Computed values

junitoite (CaZn$_2$Si$_2$O$_7$·H$_2$O), neutral silicon vacancy, at the Si-rich extreme by r2SCAN -> variation of the total magnetic moment 0.0 Bohr magnetons
Zn3TeS2 (Cc), (33-1) surface, ending in Zn over Zn2TeS2, from the bulk band edges by r2SCAN -> electron affinity χ 3.74 eV
β-NaFeO2-type magnesium tin nitride, lithium substitutional on magnesium by r²SCAN with HSE06 band edges (remark: further charges may be stable) -> zero-phonon line (ZPL) for electron capture at q = 0 1.53 eV, Franck-Condon shift d$_{FC}$ for capture of an electron by a center of charge 0 0.54 eV, mean phonon energy ħω for electron capture at q = 0 48 meV, S (Huang–Rhys, lower bound) for e⁻ capture at q = 0 11.1, configuration-coordinate crossing-point barrier for electron capture by the 0 charge state 0.46 eV, free-to-bound emission peak (radiative electron capture, initial q = 0) 1.00 eV
C$_{12}$H$_8$Ca$_2$O$_6$ (P2$_1$/c, monoclinic), (010) face, H termination above HO$_2$ by r²SCAN+rVV10 -> Δz of surface H (positive away from the slab center) 0.17 Å
Ba2SrO3 (P-3m1), (10-12) surface, ending in Ba2SrO3 over Ba2SrO3, from the bulk band edges by r2SCAN -> electron affinity χ 0.82 eV
NpBr$_2$F (R3m, rhombohedral) by r²SCAN+rVV10 -> magnetic moment on the neptunium atom 3.49 Bohr magnetons
AlIn$_3$As$_4$ (P-43m, cubic), (210) face, As termination above InAl, from the bulk band edges by r²SCAN+rVV10 -> ionization potential 5.03 eV
In$_{0.622}$Al$_{0.378}$Sb (F-43m, cubic), randomly substituted solid solution by r²SCAN+rVV10 -> mean nearest-neighbor In–Sb bond distance 2.81 Å, mean nearest-neighbor Al–Sb bond distance 2.68 Å
Ruddlesden-Popper Ti$_3$Ca$_4$O$_{10}$, (010) face, 3 O termination above 2 Ca, from the bulk band edges by r2SCAN -> electron affinity χ 3.73 eV
Ca2Ge (Pnma), N on Ge's site, in the growth that favours it most by r²SCAN with HSE06 band edges -> defect formation energy ΔH$_D$,q (q = +1, E$_F$ = E$_V$) 0.86 eV, defect formation energy ΔH$_D$,q (q = 0, E$_F$ = E$_V$) 1.30 eV, defect formation energy ΔH$_D$,q (q = -1, E$_F$ = E$_V$) 2.18 eV, defect formation energy ΔH$_D$,q (q = -2, E$_F$ = E$_V$) 3.06 eV
palladium difluoride (P2$_1$/c, monoclinic) by r²SCAN+rVV10 -> energy above the convex hull 77 meV atom⁻¹, cohesive energy per atom 3.42 eV per atom, density 5.74 g/cm^3; vs measured: PdF2 (phase not stated): cohesive energy 3.46 eV per atom (heats of formation), density 5.8 g/cm³ (293 K)
Zr2Pt2GaBi (I-42d), (112) surface, ending in Zr over Zr and Pt by r2SCAN -> vacuum work function 3.25 eV